DFT results

a-In–Ga–Zn–O with cation ratio In:Ga:Zn = 2:3:1, Ga atom (bonded to 4 O; 3.85 Å from the defect) at an O vacancy (charge 0; the missing O was bonded to 2 In, 1 Ga and 1 Zn; nearest metals In at 1.9 Å, Ga at 2.2 Å, Zn at 2.4 Å, In at 2.8 Å and Ga at 3.5 Å) | HSE06 on r2SCAN geometries (remark: such values missed their lab check; a learned potential made the glass) | ⁷¹Ga C_Q: -16.5 MHz
C (space group Fd-3m), Ru on C's site, charge +1, 1 unpaired electron, no free-carrier scattering, 1e20 defects/cm³, 300 K, relaxation-time approximation | r2SCAN + T-matrix and Boltzmann transport (remark: this method missed its lab check on dopants that give free carriers; leaves out scattering by the defect's spin or reorientation; rough, as its electronic state depends on the k-points; sensitive to a small gap between the defect's levels) | phonon frequency f_50 at 50% of the accumulated κph: 12 THz | phonon mean free path ℓ at which the normalised accumulated κ is 50%: 140 nm
gas-phase proton-transfer reaction WBr2F3 + HF → WBrF4 + HBr | ωB97M-V//ωB97X-D3(BJ) (remark: this method missed its lab check on transition metals' reaction enthalpies; strong spin-orbit coupling is left out) | enthalpy of reaction at 298 K: -12.0 kJ mol⁻¹ | Gibbs free energy of the products relative to the reactants at 100 °C and 1 bar: -12.5 kJ mol⁻¹ | Gibbs free energy of the products relative to the reactants at 200 °C and 1 bar: -12.9 kJ mol⁻¹ | Gibbs free energy of the products relative to the reactants at 300 °C and 1 bar: -13.2 kJ mol⁻¹ | Gibbs free energy of the products relative to the reactants at 400 °C and 1 bar: -13.6 kJ mol⁻¹
MgO (space group Fm-3m), Ag on the Mg site, charge +1, spin 1, about Oh symmetry, nucleus: Mg with 6 O at 2.08 to 2.13 Å, 3.01 Å from the atom with the most spin, mean of 12 alike | PBEsol on HSE06 geometries (remark: the sign means little, as η is near 1) | ²⁵Mg quadrupolar coupling constant CQ: -1.30 MHz
wurtzite Zn0.67Mg0.33O in which Na replaces 8.33% of the cations and 4.17% of the O sites are left vacant for charge compensation, stress-free, Zn28Mg16Na4O46 SQS supercell, one configuration | r2SCAN+rVV10 | effective coordination of O atoms: 3.9 | mean interatomic distance from O to its bonded neighbors: 1.971 angstrom
HfO2 (space group Pca21), Sr on the Hf site next to H in an interstitial position, C1 geometry, q = -3 | DFT-r2SCAN | average distance between the defect H atom and 2 neighboring Hf atoms: 2.021 angstrom | total spin moment m_spin: 0 Bohr magnetons
low quartz (SiO2), Sn on the Si site next to Zr on the Si site, charge +1, spin 1/2, about C1 symmetry, nucleus: O with 1 Si at 1.62 Å and 1 Zr at 1.93 Å, 2.57 Å from the atom with the most spin | DFT-HSE06 | ¹⁷O HFC principal value Aii (lowest in magnitude): -6.07 MHz | ¹⁷O HFC principal value Aii (second largest in magnitude): -6.40 MHz | ¹⁷O A-tensor eigenvalue of largest magnitude: -26.9 MHz | core contribution to the ¹⁷O Fermi contact term: 5.45 MHz
amorphous In-Zn oxide (In:Zn = 1:1), O atom (bonded to 1 In and 3 Zn; 2.95 Å from the defect) at interstitial H (charge -1; as H on metal; nearest metals In at 1.8 Å, In at 1.9 Å, Zn at 2.9 Å, Zn at 3.0 Å and Zn at 3.2 Å) | DFT-r2SCAN (remark: such values missed their lab check; a learned potential made the glass; usually not the lowest form at this charge) | ¹⁷O QCC (C_Q): 1.29 MHz | EFG tensor asymmetry: 0.88
zincblende InP (space group F-43m), Cd on the In site next to N on the P site, charge -1, atom: N with 3 In at 2.20 to 2.21 Å and 1 Cd at 2.30 Å, part of the defect | DFT-r2SCAN | ground-state q_Bader(N): -1.27 e
non-crystalline Ga-Zn oxide of metal composition Ga:Zn = 1:1, Ga atom (bonded to 5 O; 3.86 Å from the defect) at an O vacancy (charge 0; the missing O was bonded to 1 Ga and 3 Zn; nearest metals Zn at 1.4 Å, Zn at 1.8 Å, Zn at 2.1 Å, Ga at 2.2 Å and Ga at 3.5 Å) | DFT-r2SCAN (remark: not checked against measurements; a learned potential made the glass; with the core hole its sign may differ) | Ga 1s XPS binding energy shift (initial-state approximation) referenced to the mean of all Ga sites in the defect-free film: 0.34 eV | initial-state ΔBE(Ga 1s) vs. the same atom without the defect: 0.25 eV
uncovered GaAs(110), band of the Mo-Cl stretch of Cl bonded to Mo (one mode per cell) at the reacting site after the step MoO2Cl2 → MoO2Cl* + Cl*, 1.4 nm² supercell | r2SCAN+rVV10 (remark: the product may have lower forms) | ω_harm: 450 1/cm
4H-SiC (space group P63mc), Al on Si's site next to Ge on Si's site, on the hexagonal site of Si and the hexagonal site of Si, net spin 1 μB at charge 0 and 0 μB at charge -1 | DFT-HSE06 (remark: the pair isn't bound at some charges; from an extrapolated curve; such values missed their lab check) | relaxation energy in charge state 0, from the equilibrium geometry of charge state -1: 0.14 eV | Huang–Rhys factor in charge state 0, starting from the geometry of charge state -1: 1.9
palladium interstitial in amorphous Ru70Ta30, relaxed from the largest voids, site-averaged | PBEsol on r2SCAN geometries (remark: the same calculation in r2SCAN missed its lab check; a learned potential made the glass; some hops end in hardly any well; single hops understate the barrier to diffusion) | energy barrier of the most facile single hop: 1.84 eV
zincite (ZnO), Ag on the Zn site next to N on the O site, charge +3, spin 1/2, about Cs symmetry, nucleus: Zn with 3 O at 1.89 to 1.93 Å, 2.82 Å from the atom with the most spin, mean of 2 alike | PBEsol on HSE06 geometries (remark: the isotropic part lacks core polarization) | ⁶⁷Zn Fermi contact parameter a: 5.78 MHz | b(⁶⁷Zn) (hyperfine convention A∥ = a + 2b): 1.38 MHz
tungsten at the coincidence-lattice interface of copper (111) with the nitrogen-terminated (111) face of TiN, areal solute density 1/0.66 nm⁻², commensurate 4:3 surface cells, θ = 30°, ε(TiN) = -2.4%, -2.4% | DFT-r2SCAN (remark: this method missed its lab check; an idealized interface, with no sites tried inside the TiN; the two sides sheared, so it depends on the coverage) | ΔW_sep per solute atom (Rice-Wang), solute on the TiN fracture surface, negative for embrittlement: -1.02 eV | change in Griffith work of interfacial separation due to the solute, per unit area, solute on the TiN free surface after cleavage: -0.25 J m⁻²
non-crystalline Ga-Zn oxide of metal composition Ga:Zn = 1:5, O atom (bonded to 4 Zn at 1.94 to 2.16 Å), melt-quench model no. 7, without defects | HSE06 on r2SCAN geometries (remark: such values missed their lab check; a learned potential made the glass) | ¹⁷O QCC (C_Q): 2.63 MHz
(0001)-oriented α-Al2O3 with a hydroxylated surface (15.3 bridging OH sites/nm²), band of the O-H stretch of OH bonded to two Al (one mode per cell) at the reacting site after the step O-H* + Ru(EtCp)2 → O-Ru(EtCp)* + EtCpH, 1.4 nm² supercell | DFT-PBEsol (remark: not checked against measurements; the product may have lower forms) | absolute IR intensity A per cell (E-field perpendicular to the surface): 5.8 km/mol
diamond cubic Si (space group Fd-3m), Bi on a lattice site next to the vacancy, charge +1, spin 1, about Cs symmetry, nucleus: Bi with 3 Si at 2.74 to 2.77 Å, part of the defect, 3.31 Å from the atom with the most spin | DD-PBE0 on HSE06 geometries (remark: the ground state is unsure; the isotropic part lacks core polarization) | isotropic ²⁰⁹Bi hyperfine coupling a: 2856 MHz | anisotropic ²⁰⁹Bi hyperfine constant b (A∥ = a + 2b): 20.5 MHz
clean anatase TiO2(101), O atom (bonded to H and C, and to Ti of the surface; donating an H bond to O) of intact adsorbed iPrOH, surface concentration Γ = 0.86 nm⁻² | PBEsol ΔSCF on r2SCAN+rVV10 geometries | O 1s core ionization energy (relative to the vacuum level of the surface with no adsorbate, calibrated using one experimental peak): 538.62 eV | XPS chemical shift of O 1s from the substrate component: 2.95 eV
bare Al(111) slab, F atom (bonded to Mo; F-Mo 1.85 Å) of intact adsorbed MoF6, surface concentration Γ = 0.91 nm⁻² | PBEsol ΔSCF on r2SCAN+rVV10 geometries (remark: its lab check passed, but had no case like this; at best metastable, as a reacted form is lower) | binding energy of the F 1s photoemission line (zero at the Fermi level, calibrated using one measured line): 684.11 eV
reaction Hf(N(CH3)2)4(g) + 1/2 Si2H6(g) → HfSi(s) + 4 CH3NCH2(g) + 7/2 H2(g) | r2SCAN+rVV10//rev-vdW-DF2 (remark: this method missed its lab check, putting depositions too far uphill) | reaction energy from total electronic energies: 5.34 eV | ΔG_rxn (200 °C, each gas at 1 bar): 0.86 eV | ΔG_rxn (300 °C, each gas at 1 bar): 0.07 eV | ΔG_rxn (400 °C, each gas at 1 bar): -0.72 eV
a 2-atom Nb cluster on bare cubic TaN(100), distorted, lowest form found, unreacted with the surface | DFT-PBEsol (remark: the same calculation in r2SCAN+rVV10 missed its lab check; the program warned about an electronic state; a soft, vacancy-free slab, unlike the real crystal) | average binding energy per atom of the supported cluster, free-atom reference (positive = bound): 5.98 eV
dissociation of adsorbed CH3OH to adsorbed CH3O and H on Rh(211) with 1.7 preadsorbed acetylacetonate ligands per nm², 1.78 nm² cell, acac: acetylacetonate | RPBE//rev-vdW-DF2 (remark: the barrier may be too high, as the path starts above the reactants' lowest state) | activation energy from the adsorbed reactant: 1.09 eV | transition-state energy relative to the separately adsorbed products: 1.24 eV
underdense amorphous InGaZnO4 of density 5.53 g/cm³, O atom (of a hydroxyl; neighbours In at 2.18 Å (which has 6 O), In at 2.25 Å (6 O); H at 0.967 Å; 0.97 Å from the defect) at interstitial H (charge +1; as a hydroxyl; nearest metals In at 2.7 Å, In at 2.8 Å, In at 3.0 Å, Ga at 3.2 Å and Ga at 3.3 Å) | DFT-r2SCAN (remark: such values missed their lab check; a learned potential made the glass; includes a lasting rearrangement of the glass) | ¹⁷O QCC (C_Q): -6.87 MHz | EFG tensor asymmetry: 0.46